Formula & Space group & Case & Method & Remark & Bulk modulus [GPa] \\
\hline
WPt7 & Fm-3m & - & DFT-PBEsol & - & 299 \\
NbFeAs & P-62m & - & DFT-PBEsol & not the ground state & 230 \\
Ca3Cu3As2Sb & P-62m & - & DFT-r2SCAN & - & 69 \\
Ti4ZnSiC2 & P-6m2 & - & PET-OMat-S (machine-learned potential) & - & 136 \\
LaLuMn2Al6 & Fm-3m & - & DFT-PBEsol & - & 93 \\
Hf2S2SeTe & Cm & Cm site ordering, fraction of unlike pairs = 50% & rVV10 & - & 35 \\
LuZrN2 & P4/mmm & - & AM05 & - & 227 \\
Ti6Nb3FeRu2 & Cmmm & - & PET-OMat-S (machine-learned potential) & - & 158 \\
Ca2ZnO3 & P-3m1 & - & rigid-ion Morse (force field) & - & 131 \\
ordered Mg0.375Hg0.625S & R3m & - & MACE-MPA-0 (machine-learned potential) & - & 51 \\
MgMn3Te4 & P-43m & - & PET-OMat-S (machine-learned potential) & not the ground state & 38 \\
HfZrPtTe6 & Cm & - & rVV10 & - & 31 \\